Simulation summary

Formula; Space group; Case; Functional; Remark; Formation energy [eV]
AlGaAu2Y; P4/nmm, tetragonal; neutral vacancy on the Au sublattice (VAu) (4-fold site), 30-atom cell, from the pure elements; MACE-MPA-0 (machine-learned potential); -; 1.0
GeSi6C; Pmm2; neutral Si vacancy (site 4 of 6), 32-atom cell, from the pure elements; LDA; doubtful: it includes the strain energy of another functional's geometry; 2.8
Cu9AuPt2; P4/mmm, tetragonal; neutral vacancy on the Cu sublattice (VCu) (site 1 of 4), 48-atom cell, from the pure elements; PBEsol; -; 0.9
VZr2CN2; P3m1, trigonal; neutral vacancy on the N sublattice (v_N) (next to 6 Zr), 24-atom cell, from the pure elements; LDA; doubtful: it includes the strain energy of another functional's geometry; 4.0